DFT results

* S substituting for Si at the coincidence interface of B20 CoSi(001) with Ta-terminated WC-type TaN(0001), solute on an Si site, 1.1 Å from the interface, 1.54 nm²/solute, 8:21 matched surface cells, rotated 0°, TaN strained by -0.5%/-1.5%: r²SCAN (remark: not checked against measurements; an idealized interface, with no sites tried inside the TaN; the host has moments that may be an artifact; the interface was relaxed in a higher electronic state) E_seg relative to a substitutional site in bulk CoSi (negative if bound) -1.17 eV
* the gas-phase dissociative electron attachment e⁻ + Ge(SiH3) → Ge + SiH3⁻: B2GP-PLYP-D3(BJ)//ωB97X-D3(BJ) (remark: not checked against measurements; an atom's spin-orbit lowering may be too small) reaction threshold energy from thermochemistry at 0 K 1.10 eV
* Si-Cl hydrolysis of SiH2(SiH3)-Cl by H2O (halogen-etched Si cluster model, aqueous), associative reaction in pure water with 3 more waters included explicitly: ωB97M-V/C-PCM//B3LYP-D4 (remark: this method missed its lab check; no saddle was found, so a constrained structure stands in for it) ΔG of TS1 for Si-O bond formation at 25 °C with respect to the separate reactants 25.0 kJ mol⁻¹
* gaseous WCl5(NCO)⁺, doublet, cation of: pentachloro(isocyanato)tungsten: ωB97X-D3(BJ) shortest center-to-ligand W-Cl distance 2.195 angstrom, longest center-to-ligand W–Cl distance 2.440 angstrom, distance between the tungsten and nitrogen atoms 1.882 angstrom, smallest chlorine–tungsten–chlorine angle 63 degrees, largest chlorine–tungsten–chlorine bond angle 158 degrees, Cl-W-N bond angle (min.) 85 degrees
* near-interface N dangling bond with three Ga back bonds for Si3N4 on polar-oriented GaN, 0.8 Å into the GaN from interface 2, the N face, (000-1), of GaN against Si3N4, total charge +1, reaction: N-H + H on an anion → bare N + H2: HISS (remark: one path at one site in one model; more than one step, with one saddle converged; a lower spin state wasn't relaxed; not checked against measurements) forward reaction barrier 6.08 eV
* θ-TaN (space group No. 187), O-on-N substitution: RPBE (remark: a doubtful electronic state; not checked against measurements) V_rel 0.6 Å3, rate of change of formation energy with (001) in-plane biaxial tensile strain 12 meV/%, formation energy change per unit tensile strain under [100] uniaxial stress 4 meV/%
* amorphous SiO2 with 4.1 OH per nm², reaction O-H* + MoOCl4 → O-MoOCl3* + HCl at a full inhibitor layer of ethanol (bound by EtOH + OH* → C2H5O* + H2O; 3.4 per nm²), less one molecule per cell,, 1.45 nm² cell, gas at 10 Pa: transition-state theory on optB88-vdW//r²SCAN+rVV10 (remark: not checked against measurements; an unconfirmed saddle; one patch of a glass that a learned potential made; the separated products may be too high; the slab has a lower form; with estimated vibrations) log10 of the net rate per site in s⁻¹ at 250 °C, ignoring competing reactions 1.5, log10 of the net rate per site in s⁻¹ at 400 °C, ignoring competing reactions 0.9, log10 of the net rate per site in s⁻¹ at 550 °C, ignoring competing reactions 0.5
* sublimation 1/2 Cd2(S2CNEt2)4(s) → CdC10H20N2S4(g), crystalline molecular solid, P21/c symmetry, primitive-cell Z = 2: rev-vdW-DF2 (remark: this method missed its lab check on differences between like compounds; probably too high, as the crystal has no thermal expansion or disorder) molar entropy of sublimation at T = 298 K and p = 1 bar 258 J/(mol K)
* gaseous MoCp(allyl), name: (allyl)(cyclopentadienyl)molybdenum: ωB97M-V//ωB97X-D3(BJ) (remark: a ground state's spin is unsure) contribution of molybdenum 4d atomic orbitals to the molecular orbital holding the excess electron in the relaxed anion 78 %, contribution of carbon 2p atomic orbitals to the molecular orbital holding the excess electron in the relaxed anion 18 %, r_rms (added-electron orbital, anion at its optimized geometry) 1.6 angstrom
* β-Si3N4(0001) terminated with 6.0 OH nm⁻² and 6.0 NH nm⁻², ordered monolayer of the silanetriol C8H20O3Si (O-H* + R-Si(OH)3 → O-Si(OH)2R* + H2O, R = octyl): r²SCAN+rVV10 on rev-vdW-DF2 geometries (remark: this kind of calculation missed its lab check; the silanes aren't cross-linked) packing density with the lower energy per molecule (2 vs. 4) 2.00 molecules/nm²
* CoAl (space group Pm-3m), free-standing 1.2 nm thick (110) film, 6 atomic layers, with 8.9 O atoms/nm² adsorbed in an ordered layer on the top face, 300 K, current along [1-10]: RPBE on rescaled PBEsol geometries (remark: not checked against measurements) ballistic conductance per unit width at E − E_F = -0.2 eV 5.60 G₀/nm, ballistic conductance per unit width at E − E_F = -0.1 eV 5.09 G₀/nm, ballistic conductance per unit width at E − E_F = +0.1 eV 4.57 G₀/nm, ballistic conductance per unit width at E − E_F = +0.2 eV 5.20 G₀/nm
* hexagonal La2O3 (space group P-3m1), Ge on La's site: r²SCAN with HSE06 band edges (remark: such peaks were too low in GaN; this method missed its lab check on levels) peak emission energy E_em for hole capture at charge -1 (if radiative) 1.65 eV
* rocksalt MgO with 2 Mg replaced by Be in a supercell of 16 formula units, (111) epilayer with +1% biaxial strain, single SQS realization, P1 symmetry, pseudocubic lattice constants a ≤ b ≤ c: PBEsol on r²SCAN+rVV10 geometries (remark: not checked against measurements) mean Z*_aa(Be) 1.90 e, mean Be BEC along b 1.90 e, average Born effective charge of Be along the c axis 1.95 e, mean Z*_aa(Mg) 1.97 e, mean Mg BEC along b 1.97 e, average Born effective charge of Mg along the c axis 1.97 e
* extra Mg atom in organosilicate glass (SiCOH) with CH2 as a quarter of its bridges, charge state +2, E_F at midgap, averaged over the lowest-energy site of each cell: r²SCAN (remark: not checked against measurements; the glass is a bond-switching model) solution energy relative to bulk Mg 1.20 eV, formation energy with μ_Mg set to the energy of an isolated Mg atom -0.51 eV
* gas-phase reaction GeBr4 + NH3 → GeBr3(NH2) + HBr: ωB97M(2)//PBE0-D3(BJ) (remark: not checked against measurements) enthalpy of reaction at 298 K 48.8 kJ mol⁻¹
* bixbyite In2O3 (space group Ia-3), B on In's site, C2-symmetric In site, neutral, B relaxed off the site, like an interstitial beside a vacancy, 1e20 defects/cm³: HSE06 (partly with r²SCAN force constants) + T-matrix and Boltzmann transport (remark: the same calculation in r2SCAN missed its lab check) mean phonon-defect scattering rate τ⁻¹ at 0.5 THz from the mass perturbation V_M alone 0.012 ns⁻¹, mean phonon-defect scattering rate τ⁻¹ at 1 THz from the mass perturbation V_M alone 0.17 ns⁻¹, mean phonon-defect scattering rate τ⁻¹ at 1.5 THz from the mass perturbation V_M alone 0.80 ns⁻¹, mean phonon-defect scattering rate τ⁻¹ at 2 THz from the mass perturbation V_M alone 2.3 ns⁻¹, mean phonon-defect scattering rate τ⁻¹ at 3 THz from the mass perturbation V_M alone 11 ns⁻¹, mean phonon-defect scattering rate τ⁻¹ at 4 THz from the mass perturbation V_M alone 35 ns⁻¹
* SiO2/4H-SiC (polar faces, model 3), Si atom (bonded to 3 O at 1.67 to 1.78 Å and 2 C at 1.95 to 2.09 Å; bonded to the added C; 1.2 Å into the amorphous SiO2 from the interface at the C face (000-1) of 4H-SiC) at interstitial C (charge -1; spin moment 1 μB; 0.4 Å into the amorphous SiO2 from the interface at the C face (000-1) of 4H-SiC) in a stack: PBEsol ΔSCF on HSE06 geometries (remark: atoms' shifts narrowly missed their lab check; one small model of the interface; a lower structure may be missing; the frozen core made Si's shifts 12% too large in test molecules; includes this model's interface dipole) final-state term of ΔBE(Si 2p) vs. avg. BE inside defect-free 4H-SiC 0.57 eV
* S + Ni system (two neutral atoms in free space), lowest-energy electronic solution found, classical scattering integral over the repulsive part of the pair potential, energy as E_CM: scalar-relativistic r²SCAN (remark: not checked against measurements) diffusion cross-section Q⁽¹⁾ at E = 100 eV 2.84 Å², diffusion cross-section Q⁽¹⁾ at E = 300 eV 1.75 Å², diffusion cross-section Q⁽¹⁾ at E = 1000 eV 0.921 Å², diffusion cross-section Q⁽¹⁾ at E = 3000 eV 0.434 Å²
* La-for-Al substitution in the Mo(110)/a-Al2O3/Mo(110) stack (excess O: 6.2 nm⁻²), site in the amorphous Al2O3 film with 5 O bonds, 5.5 Å from the electrode's outermost plane at interface 1, 8.9×10¹³ cm⁻²: r²SCAN (remark: one site in one model; the defect moves or rebonds away from this site; includes a wider rearrangement of the stack; not checked against measurements) formation energy at the electrode's Fermi level (against double hcp La and fcc Al) -0.44 eV
* pseudomorphic osmium on iron (110): RPBE (remark: the same calculation in r2SCAN+rVV10 missed its lab check on wetting) formation energy per atom of monolayer 1 relative to the unstrained bulk metal (negative = wetting) 0.66 eV, layer 2 addition energy per atom, relative to the equilibrium bulk metal 1.11 eV, layer 3 addition energy per atom, relative to the equilibrium bulk metal 0.91 eV, first-monolayer wetting energy per unit area relative to the bulk metal (negative = wetting) 1.84 J/m², binding energy per atom of the first monolayer relative to free atoms (positive = bound) 6.93 eV, energy cost per atom of placing the first monolayer in the second layer, with the substrate's top layer above it 0.20 eV
* amorphous InGaZnO4 (cooled at 270 K/ps), O atom (bonded to 1 In, 1 Ga and 1 Zn; to 2 In, 1 Ga and 1 Zn without the defect; 2.33 Å from the defect) at an O vacancy holding two H (charge +2; as one H on metal and a hydroxyl; the missing O was bonded to 2 In and 2 Zn; nearest metals Zn at 1.7 Å, Zn at 1.9 Å, In at 2.9 Å, In at 3.4 Å and Ga at 3.5 Å): HSE06 on r²SCAN geometries (remark: such values missed their lab check; a learned potential made the glass; includes a lasting rearrangement of the glass) ¹⁷O quadrupolar coupling constant C_Q 4.13 MHz
* amorphous SiCN:H dielectric whose H atomic fraction is 21% (represented by Si46N32C26H28), reaction Si-C + HF → Si-F + H-C of one molecule with one Si-C bond, at one 2.03 Å Si–C bond selected for a low transition-state energy, attacked Si coordinated by 2 N and 2 C, leaving C by 4 Si at 112°, 121° and 131° to that bond: rev-vdW-DF2 on r²SCAN+rVV10 geometries (remark: barely checked against measurements; the glass is a bond-switching model; this glass's gap and easiest reactions may be those of defects; probably about 0.2 eV too low, to judge by coupled cluster on molecules) transition-state energy relative to the gas-phase molecule and pristine glass 0.27 eV, E_a (from the molecule's lowest state next to the bond) 0.27 eV
* amorphous In-Ga-Zn oxide (In:Ga:Zn = 2:1:2), Zn atom (bonded to 4 O; to 5 O without the defect; 3.08 Å from the defect) at an O vacancy (charge +2; the missing O was bonded to 2 Ga and 1 Zn; nearest metals Zn at 2.1 Å, Ga at 2.3 Å, Ga at 2.8 Å, Zn at 3.1 Å and In at 3.1 Å): r²SCAN (remark: such values missed their lab check; a learned potential made the glass; the sign means little, as η is near 1) ⁶⁷Zn quadrupole coupling constant (C_Q) 25.9 MHz, η (EFG) 0.97
* bare W(110) slab, reaction MoCl5 → MoCl5* (between the inhibitors) at a full inhibitor layer of 1-hexene (bound by BuCHCH2 → C6H11* + ½ H2; 3.4 per nm²), surface cell area 1.48 nm²: r²SCAN+rVV10 (remark: not checked against measurements; the adsorbed precursor is ionized, so this holds only at about one per cell; the inhibitors move aside, over an unknown barrier; the top may be a constrained point on the way into the layer) activation energy E_a referenced to the adsorbed state 0.71 eV